Relaxed structures from a DFT study of Bi on Ge's site at the perfect screw dislocation in Ge (Fd-3m)

They can include metastable forms and reference structures, such as a clean host or a free molecule. Learned potentials proposed many of the starting structures, and made any amorphous part.

The defect in the dipole's cell (BiGe575, charge -1), relaxed in r2SCAN:
576
Lattice="21.2816 -19.7002 2.0054 20.7081 19.7002 -2.014 0 0 16.0607" pbc="T T T"
Ge 30.167 10.263 -0.983
Ge 27.835 9.483 -0.756
Ge 13.865 6.9 -0.662
Ge 13.87 9.358 -0.73
Ge 16.189 10.196 -0.59
Ge 23.173 10.286 -0.559
Ge 16.19 12.653 -0.565
Ge 25.486 13.593 -0.6
Ge 18.553 6.133 -0.489
Ge 25.519 6.195 -0.547
Ge 20.866 6.98 -0.473
Ge 20.856 9.44 -0.521
Ge 23.166 12.747 -0.514
Ge 18.502 13.502 -0.479
Ge 18.584 3.676 -0.339
Ge 18.48 15.961 -0.349
Ge 20.783 16.82 -0.321
Ge 20.72 19.276 -0.067
Ge 14.189 -0.476 0.048
Ge 16.447 0.377 -0.033
Ge 40.818 0.4 -0.013
Ge 5.836 0.476 0.089
Ge 30.098 0.558 0.303
Ge 36.259 3.699 0.337
Ge 25.755 -3.664 0.403
Ge 14.114 -2.939 0.371
Ge 5.715 2.923 0.374
Ge 28.073 -2.818 0.545
Ge 8.047 3.67 0.627
Ge 11.835 -3.875 0.667
Ge 8.045 6.148 0.73
Ge 11.824 -6.294 0.753
Bi 33.788 2.637 0.751
Ge 30.457 -6.978 0.866
Ge 31.339 6.994 0.927
Ge 10.358 9.416 1.006
Ge 31.348 9.45 0.978
Ge 9.468 -6.979 1.096
Ge 10.359 6.95 1.089
Ge 32.773 -6.178 1.215
Ge 28.987 6.284 1.247
Ge 12.695 10.189 1.23
Ge 32.776 -3.7 1.308
Ge 28.953 3.863 1.342
Ge 26.673 10.293 1.301
Ge 7.063 -2.77 1.441
Ge 12.753 2.796 1.404
Ge 15.05 6.103 1.396
Ge 17.363 9.394 1.436
Ge 24.348 9.471 1.432
Ge 26.673 12.762 1.355
Ge 15.018 13.463 1.432
Ge 35.123 -2.996 1.548
Ge 22.039 6.165 1.544
Ge 17.371 6.936 1.491
Ge 24.353 7.012 1.47
Ge 19.679 10.239 1.485
Ge 19.67 12.698 1.523
Ge 21.983 13.545 1.517
Ge 4.749 -3.639 1.564
Ge 26.684 2.922 1.614
Ge 15.071 3.642 1.55
Ge 10.753 -0.568 1.673
Ge 19.757 2.852 1.704
Ge 22.06 3.705 1.687
Ge 21.951 16.002 1.657
Ge 34.992 -0.561 1.816
Ge 26.639 0.458 1.916
Ge 17.542 -0.455 2.035
Ge 24.381 -0.399 1.996
Ge 2.293 0.438 1.983
Ge 12.97 0.369 1.963
Ge 19.843 0.399 1.982
Ge 37.294 0.368 1.95
Ge 6.971 -0.339 2.119
Ge 20.052 -16.845 2.262
Ge 22.354 -15.985 2.287
Ge 22.241 -3.696 2.301
Ge 17.596 -2.912 2.275
Ge 24.546 -2.845 2.342
Ge 37.292 2.826 2.343
Ge 22.322 -13.527 2.43
Ge 19.962 -6.991 2.438
Ge 22.274 -6.151 2.447
Ge 15.288 -3.755 2.38
Ge 4.547 3.742 2.387
Ge 17.678 -12.737 2.477
Ge 24.636 -12.685 2.509
Ge 17.663 -10.282 2.531
Ge 24.634 -10.224 2.542
Ge 19.977 -9.447 2.481
Ge 15.301 -6.211 2.525
Ge 15.359 -13.56 2.571
Ge 26.956 -6.922 2.616
Ge 10.624 -2.893 2.613
Ge 12.98 -9.493 2.744
Ge 26.951 -9.38 2.682
Ge 12.988 -7.043 2.747
Ge 29.31 -3.648 2.68
Ge 29.292 -6.123 2.809
Ge 9.202 3.006 2.761
Ge 32.342 3.831 2.919
Ge 32.502 6.243 2.918
Ge 9.103 0.597 3.046
Ge 30.096 0.625 2.957
Ge 30.166 10.284 3.044
Ge 33.98 -7.058 3.222
Ge 8.297 -6.122 3.174
Ge 11.549 6.111 3.168
Ge 8.314 -3.649 3.288
Ge 31.623 -2.884 3.334
Ge 30.074 3.036 3.331
Ge 11.553 3.641 3.314
Ge 27.832 7.03 3.314
Ge 13.865 9.393 3.291
Ge 27.838 9.49 3.294
Ge 13.872 6.928 3.36
Ge 16.193 10.202 3.427
Ge 25.484 13.579 3.402
Ge 18.547 6.122 3.523
Ge 25.514 6.201 3.479
Ge 20.862 6.972 3.538
Ge 20.854 9.431 3.491
Ge 23.171 10.276 3.454
Ge 16.186 12.658 3.451
Ge 23.166 12.736 3.497
Ge 18.497 13.512 3.536
Ge 36.292 -3.782 3.563
Ge 3.546 -2.838 3.631
Ge 16.263 2.815 3.618
Ge 25.521 3.743 3.617
Ge 38.592 -2.915 3.677
Ge 23.223 2.891 3.722
Ge 18.574 3.664 3.672
Ge 18.474 15.974 3.668
Ge 20.78 16.823 3.7
Ge 38.533 -0.453 3.908
Ge 27.969 -0.334 3.874
Ge 33.96 0.398 3.924
Ge 3.381 -0.393 3.98
Ge 21.006 -0.423 4.022
Ge 16.31 0.369 3.988
Ge 23.288 0.436 3.993
Ge 40.837 0.401 3.974
Ge 20.695 19.277 3.974
Ge 13.991 -0.491 4.098
Ge 5.638 0.46 4.069
Ge 23.527 -16.808 4.27
Ge 18.892 -16.03 4.316
Ge 18.765 -3.73 4.3
Ge 21.071 -2.878 4.276
Ge 31.76 -0.56 4.287
Ge 18.791 -6.187 4.439
Ge 25.746 -3.64 4.417
Ge 14.114 -2.938 4.385
Ge 5.715 2.922 4.389
Ge 36.044 3.648 4.398
Ge 18.837 -13.567 4.462
Ge 25.808 -13.502 4.52
Ge 21.152 -12.719 4.45
Ge 21.144 -10.257 4.492
Ge 23.462 -9.416 4.534
Ge 16.477 -7.024 4.521
Ge 23.455 -6.953 4.481
Ge 28.062 -2.774 4.534
Ge 14.161 -12.776 4.649
Ge 16.481 -9.481 4.555
Ge 25.774 -6.108 4.577
Ge 11.78 -3.686 4.643
Ge 33.716 2.813 4.623
Ge 28.129 -12.687 4.693
Ge 14.164 -10.321 4.701
Ge 28.13 -10.229 4.706
Ge 7.994 3.858 4.682
Ge 11.78 -6.164 4.755
Ge 8.002 6.278 4.761
Ge 30.466 -6.984 4.885
Ge 30.458 -9.446 4.96
Ge 31.319 7.036 4.973
Ge 10.364 9.427 5.02
Ge 31.334 9.481 5.018
Ge 9.462 -6.955 5.126
Ge 10.356 6.966 5.096
Ge 32.82 -6.292 5.213
Ge 32.833 -3.869 5.281
Ge 29.017 6.175 5.284
Ge 12.693 10.209 5.272
Ge 26.652 10.322 5.318
Ge 7.075 -2.813 5.424
Ge 28.953 3.696 5.435
Ge 15.05 6.085 5.408
Ge 17.368 9.383 5.446
Ge 26.656 12.777 5.378
Ge 15.016 13.48 5.444
Ge 12.764 2.757 5.45
Ge 17.372 6.924 5.506
Ge 24.342 7.013 5.489
Ge 24.34 9.473 5.451
Ge 19.682 10.237 5.497
Ge 19.676 12.698 5.531
Ge 21.992 13.546 5.528
Ge 4.758 -3.66 5.565
Ge 35.113 -2.932 5.554
Ge 15.08 3.619 5.569
Ge 22.03 6.168 5.56
Ge 9.072 0.549 5.687
Ge 19.748 2.854 5.718
Ge 26.65 2.925 5.656
Ge 22.051 3.71 5.703
Ge 21.966 16.007 5.666
Ge 35.18 -0.462 5.849
Ge 26.824 0.476 5.905
Ge 17.537 -0.457 6.001
Ge 6.857 -0.388 5.984
Ge 24.509 -0.392 6.009
Ge 2.288 0.435 6.049
Ge 19.819 0.4 5.971
Ge 37.441 0.377 5.978
Ge 12.854 0.323 6.127
Ge 20.066 -16.846 6.283
Ge 22.366 -15.994 6.305
Ge 22.247 -3.69 6.32
Ge 17.588 -2.91 6.281
Ge 37.268 2.823 6.329
Ge 22.33 -13.534 6.445
Ge 15.284 -3.757 6.4
Ge 24.558 -2.839 6.37
Ge 4.548 3.74 6.4
Ge 17.658 -12.753 6.495
Ge 24.643 -12.69 6.525
Ge 17.651 -10.293 6.547
Ge 19.969 -9.452 6.5
Ge 19.961 -6.993 6.457
Ge 15.301 -6.213 6.532
Ge 22.276 -6.149 6.465
Ge 15.339 -13.593 6.609
Ge 24.634 -10.231 6.557
Ge 26.951 -6.951 6.624
Ge 9.205 2.872 6.627
Ge 12.973 -9.486 6.732
Ge 26.959 -9.417 6.69
Ge 12.979 -7.028 6.712
Ge 29.272 -3.658 6.668
Ge 32.481 3.656 6.743
Ge 29.274 -6.13 6.816
Ge 10.626 -3.022 6.776
Ge 31.725 -0.603 6.93
Ge 32.511 6.129 6.875
Ge 10.726 -0.613 7.062
Ge 30.153 10.291 7.072
Ge 8.276 -6.116 7.203
Ge 31.626 -3.016 7.207
Ge 11.529 6.105 7.174
Ge 33.975 -7.034 7.284
Ge 8.277 -3.651 7.339
Ge 11.513 3.633 7.296
Ge 27.819 7.046 7.287
Ge 13.872 9.356 7.296
Ge 27.826 9.496 7.284
Ge 30.176 2.894 7.419
Ge 13.867 6.899 7.366
Ge 16.192 10.191 7.431
Ge 16.194 12.647 7.448
Ge 25.485 13.594 7.432
Ge 18.554 6.131 7.542
Ge 25.51 6.2 7.491
Ge 20.856 9.44 7.51
Ge 23.172 10.286 7.472
Ge 23.166 12.747 7.517
Ge 18.504 13.502 7.546
Ge 36.28 -3.761 7.559
Ge 3.57 -2.842 7.636
Ge 16.279 2.823 7.645
Ge 20.866 6.98 7.559
Ge 38.584 -2.913 7.7
Ge 23.205 2.89 7.738
Ge 18.583 3.675 7.693
Ge 25.5 3.743 7.654
Ge 18.483 15.961 7.674
Ge 20.788 16.817 7.704
Ge 33.864 0.337 7.818
Ge 38.53 -0.458 7.977
Ge 3.525 -0.394 8
Ge 20.979 -0.425 8.012
Ge 27.851 -0.385 8.034
Ge 16.448 0.378 7.998
Ge 23.278 0.433 7.963
Ge 40.814 0.402 8.016
Ge 20.726 19.273 7.954
Ge 14.19 -0.474 8.079
Ge 5.841 0.472 8.117
Ge 23.526 -16.807 8.298
Ge 18.869 -16.022 8.313
Ge 18.755 -3.727 8.312
Ge 21.061 -2.878 8.288
Ge 30.068 0.557 8.319
Ge 25.75 -3.665 8.435
Ge 14.116 -2.936 8.402
Ge 5.722 2.919 8.402
Ge 36.064 3.62 8.407
Ge 18.84 -13.565 8.472
Ge 25.811 -13.502 8.544
Ge 21.154 -12.721 8.46
Ge 21.143 -10.262 8.504
Ge 23.46 -9.421 8.548
Ge 16.465 -7.029 8.536
Ge 23.451 -6.962 8.497
Ge 18.78 -6.186 8.453
Ge 16.471 -9.488 8.57
Ge 25.771 -6.127 8.589
Ge 28.068 -2.817 8.579
Ge 33.746 2.757 8.572
Ge 14.139 -12.771 8.657
Ge 14.143 -10.303 8.714
Ge 11.837 -3.872 8.699
Ge 8.052 3.669 8.656
Ge 28.124 -12.667 8.76
Ge 28.126 -10.213 8.752
Ge 11.823 -6.29 8.786
Ge 8.047 6.147 8.76
Ge 30.46 -6.974 8.894
Ge 30.462 -9.441 8.976
Ge 31.346 6.979 8.956
Ge 10.359 9.414 9.034
Ge 31.351 9.441 9.011
Ge 9.464 -6.958 9.144
Ge 10.36 6.948 9.118
Ge 32.777 -6.174 9.242
Ge 32.78 -3.697 9.335
Ge 28.991 6.284 9.275
Ge 12.695 10.185 9.257
Ge 26.667 10.3 9.339
Ge 12.752 2.798 9.435
Ge 28.981 3.863 9.372
Ge 15.05 6.104 9.426
Ge 26.67 12.767 9.391
Ge 15.023 13.446 9.44
Ge 7.064 -2.769 9.473
Ge 17.37 6.936 9.52
Ge 24.35 7.016 9.507
Ge 17.363 9.393 9.462
Ge 24.343 9.475 9.467
Ge 19.677 10.24 9.514
Ge 21.981 13.545 9.547
Ge 4.752 -3.638 9.596
Ge 35.116 -2.955 9.573
Ge 26.701 2.923 9.646
Ge 15.069 3.643 9.581
Ge 22.037 6.166 9.578
Ge 19.669 12.698 9.551
Ge 10.754 -0.566 9.704
Ge 19.75 2.853 9.741
Ge 22.05 3.706 9.727
Ge 21.951 16.002 9.686
Ge 34.99 -0.508 9.845
Ge 24.376 -0.4 10.03
Ge 2.298 0.437 10.008
Ge 12.971 0.37 9.993
Ge 19.841 0.4 10.016
Ge 37.304 0.367 9.989
Ge 26.634 0.457 9.952
Ge 17.541 -0.456 10.067
Ge 6.971 -0.339 10.152
Ge 20.041 -16.843 10.288
Ge 22.347 -15.986 10.316
Ge 22.235 -3.701 10.331
Ge 17.594 -2.912 10.306
Ge 15.287 -3.756 10.411
Ge 24.54 -2.847 10.373
Ge 37.261 2.819 10.357
Ge 4.551 3.741 10.412
Ge 22.321 -13.528 10.46
Ge 17.653 -12.767 10.506
Ge 24.635 -12.687 10.539
Ge 19.964 -9.462 10.512
Ge 19.954 -7.002 10.468
Ge 22.268 -6.158 10.477
Ge 15.331 -13.611 10.604
Ge 17.646 -10.305 10.559
Ge 24.633 -10.227 10.572
Ge 26.954 -6.926 10.646
Ge 15.299 -6.212 10.555
Ge 10.623 -2.891 10.643
Ge 26.95 -9.384 10.712
Ge 29.306 -3.658 10.711
Ge 32.554 3.63 10.734
Ge 12.98 -9.496 10.776
Ge 12.987 -7.045 10.778
Ge 29.291 -6.131 10.838
Ge 9.202 3.007 10.792
Ge 32.54 6.103 10.88
Ge 30.097 0.597 10.962
Ge 9.102 0.598 11.077
Ge 30.171 10.273 11.073
Ge 33.98 -7.064 11.247
Ge 8.292 -6.109 11.214
Ge 11.548 6.112 11.198
Ge 8.312 -3.641 11.327
Ge 30.199 3.005 11.291
Ge 11.552 3.642 11.344
Ge 27.843 7.024 11.346
Ge 13.863 9.393 11.321
Ge 27.84 9.485 11.323
Ge 31.622 -2.907 11.363
Ge 13.871 6.929 11.39
Ge 25.479 13.583 11.435
Ge 25.521 6.201 11.509
Ge 20.85 9.434 11.523
Ge 16.191 10.201 11.452
Ge 23.166 10.28 11.487
Ge 16.185 12.655 11.473
Ge 23.161 12.739 11.529
Ge 36.303 -3.808 11.557
Ge 16.258 2.815 11.65
Ge 25.534 3.743 11.646
Ge 18.543 6.126 11.555
Ge 20.858 6.975 11.571
Ge 18.496 13.509 11.566
Ge 38.597 -2.924 11.702
Ge 3.544 -2.837 11.661
Ge 18.567 3.667 11.705
Ge 18.474 15.969 11.698
Ge 20.778 16.823 11.728
Ge 23.231 2.891 11.751
Ge 38.553 -0.462 11.932
Ge 27.972 -0.344 11.902
Ge 3.381 -0.392 12.009
Ge 33.983 0.34 11.98
Ge 16.308 0.369 12.019
Ge 23.29 0.436 12.028
Ge 40.852 0.395 11.997
Ge 20.699 19.275 12.005
Ge 13.989 -0.491 12.128
Ge 21.007 -0.424 12.054
Ge 5.637 0.462 12.099
Ge 23.532 -16.809 12.291
Ge 18.868 -16.033 12.333
Ge 18.764 -3.733 12.331
Ge 21.07 -2.879 12.307
Ge 31.76 -0.589 12.3
Ge 25.742 -3.646 12.445
Ge 14.112 -2.939 12.416
Ge 5.714 2.923 12.419
Ge 36.073 3.637 12.431
Ge 18.832 -13.572 12.489
Ge 25.808 -13.504 12.549
Ge 21.148 -12.723 12.478
Ge 21.14 -10.262 12.521
Ge 16.474 -7.031 12.55
Ge 23.452 -6.958 12.51
Ge 18.789 -6.191 12.469
Ge 16.477 -9.491 12.585
Ge 23.459 -9.42 12.563
Ge 25.771 -6.114 12.607
Ge 28.057 -2.785 12.563
Ge 33.773 2.752 12.63
Ge 14.159 -12.79 12.664
Ge 28.129 -12.69 12.722
Ge 14.162 -10.333 12.731
Ge 28.128 -10.234 12.736
Ge 11.779 -3.686 12.673
Ge 7.992 3.859 12.712
Ge 11.778 -6.165 12.785
Ge 8 6.278 12.791
Ge 30.462 -6.994 12.915
Ge 30.456 -9.453 12.989
Ge 31.361 6.954 12.962
Ge 31.353 9.421 13.018
Ge 10.355 6.965 13.128
Ge 10.362 9.425 13.052
Ge 9.462 -6.961 13.155
Ge 32.819 -6.31 13.241
Ge 32.832 -3.892 13.309
Ge 29.042 6.149 13.302
Ge 12.691 10.205 13.305
Ge 26.655 10.318 13.347
Ge 29.034 3.668 13.422
Ge 15.048 6.087 13.439
Ge 26.655 12.775 13.406
Ge 7.068 -2.804 13.455
Ge 12.761 2.758 13.482
Ge 17.368 6.93 13.538
Ge 24.345 7.013 13.518
Ge 17.362 9.391 13.48
Ge 24.34 9.473 13.479
Ge 19.679 10.238 13.529
Ge 15.021 13.458 13.477
Ge 4.753 -3.657 13.598
Ge 35.139 -3.023 13.558
Ge 15.076 3.62 13.601
Ge 22.031 6.169 13.589
Ge 19.672 12.699 13.565
Ge 21.988 13.549 13.56
Ge 9.07 0.55 13.719
Ge 19.749 2.855 13.746
Ge 26.702 2.92 13.66
Ge 22.052 3.711 13.729
Ge 21.96 16.009 13.699
Ge 35.251 -0.589 13.819
Ge 26.84 0.472 13.935
Ge 17.535 -0.458 14.031
Ge 6.852 -0.382 14.018
Ge 24.52 -0.391 14.039
Ge 19.818 0.4 14.001
Ge 37.467 0.356 14.004
Ge 2.289 0.435 14.079
Ge 12.852 0.323 14.157
Ge 20.074 -16.851 14.287
Ge 22.37 -15.995 14.32
Ge 22.249 -3.691 14.35
Ge 17.587 -2.912 14.312
Ge 37.336 2.815 14.325
Ge 15.282 -3.761 14.429
Ge 24.561 -2.839 14.399
Ge 4.544 3.74 14.428
Ge 22.328 -13.536 14.471
Ge 17.658 -12.758 14.525
Ge 19.969 -9.454 14.53
Ge 19.961 -6.995 14.487
Ge 22.277 -6.15 14.494
Ge 15.339 -13.6 14.631
Ge 24.641 -12.694 14.554
Ge 17.652 -10.297 14.577
Ge 24.63 -10.238 14.586
Ge 15.3 -6.218 14.562
Ge 26.954 -9.427 14.72
Ge 12.977 -7.035 14.74
Ge 26.943 -6.965 14.654
Ge 29.257 -3.687 14.691
Ge 9.201 2.873 14.659
Ge 32.475 3.648 14.718
Ge 12.976 -9.495 14.758
Ge 29.262 -6.152 14.848
Ge 10.624 -3.022 14.806
Ge 31.699 -0.66 14.931
Ge 32.526 6.117 14.92
Ge 10.723 -0.613 15.092
Ge 8.275 -6.118 15.229
Ge 31.605 -3.059 15.232
Ge 11.527 6.106 15.206
Ge 33.974 -7.039 15.317
Ge 11.51 3.633 15.328
Ge 27.832 7.031 15.305
Ge 8.272 -3.65 15.365
Ge 30.188 2.895 15.465
Ge 36.29 -3.792 15.592
Ge 38.586 -2.923 15.733
Ge 3.564 -2.84 15.668
Ge 33.913 0.073 15.736
Ge 16.279 2.823 15.675
Ge 25.523 3.737 15.66
Ge 23.22 2.89 15.755
Ge 38.538 -0.468 16.013
Ge 3.52 -0.391 16.034
Ge 20.983 -0.424 16.04
Ge 23.284 0.433 15.99
Ge 27.875 -0.383 16.066
Ge 23.521 -16.807 16.323
Ge 18.916 -16.022 16.328
Ge 18.758 -3.726 16.342
Ge 21.065 -2.877 16.318
Ge 18.846 -13.564 16.501
Ge 21.158 -12.719 16.488
Ge 21.147 -10.26 16.534
Ge 23.453 -6.961 16.527
Ge 18.783 -6.184 16.483
Ge 25.809 -13.503 16.574
Ge 16.476 -9.486 16.601
Ge 23.462 -9.42 16.577
Ge 16.468 -7.027 16.566
Ge 25.772 -6.126 16.619
Ge 14.146 -12.768 16.68
Ge 14.147 -10.3 16.744
Ge 28.122 -12.668 16.791
Ge 28.124 -10.215 16.783
Ge 30.46 -9.444 17.008
